Computed values

1. CaCrSi2O7 (space group Cmcm, no. 63): r2SCAN calculated E_g sampled on the k-grid (possibly larger than the full-zone gap, set to 0 when less than 0.1 eV) 0.29 eV
2. DyMn4Si2 (space group P42/mnm, no. 136): PBE (remark: 4f levels left out) calculated E_g sampled on the k-grid (possibly larger than the full-zone gap, set to 0 when less than 0.1 eV) 0.00 eV
3. FeNiBi2O8 (space group Imm2, no. 44): r2SCAN calculated E_g sampled on the k-grid (possibly larger than the full-zone gap, set to 0 when less than 0.1 eV) 0.00 eV
4. CuNi5O8 (space group R-3m, no. 166): PBE+U calculated E_g sampled on the k-grid (possibly larger than the full-zone gap, set to 0 when less than 0.1 eV) 0.00 eV
5. Ca3CoIrO6 (space group C2/c): r2SCAN calculated E_g sampled on the k-grid (possibly larger than the full-zone gap, set to 0 when less than 0.1 eV) 0.27 eV
6. Y2V17B3 (space group R-3m, no. 166): PBE calculated E_g sampled on the k-grid (possibly larger than the full-zone gap, set to 0 when less than 0.1 eV) 0.00 eV
7. Mg3EuGe3 (space group Cmcm, no. 63): PBE+U calculated E_g sampled on the k-grid (possibly larger than the full-zone gap, set to 0 when less than 0.1 eV) 0.00 eV
8. Ni6OF11 (space group Amm2, no. 38): PBE+U calculated E_g sampled on the k-grid (possibly larger than the full-zone gap, set to 0 when less than 0.1 eV) 1.01 eV
9. Cs2V2Sb2O7 (space group P-3m1, no. 164): PBE+U calculated E_g sampled on the k-grid (possibly larger than the full-zone gap, set to 0 when less than 0.1 eV) 1.99 eV
10. Li3InMn2O6 (space group C2/m, no. 12): r2SCAN calculated E_g sampled on the k-grid (possibly larger than the full-zone gap, set to 0 when less than 0.1 eV) 1.29 eV
11. Na2LuCoF7 (space group Imma): PBE+U calculated E_g sampled on the k-grid (possibly larger than the full-zone gap, set to 0 when less than 0.1 eV) 3.53 eV
12. Fe2Ir2O7 (space group Fd-3m): r2SCAN calculated E_g sampled on the k-grid (possibly larger than the full-zone gap, set to 0 when less than 0.1 eV) 0.00 eV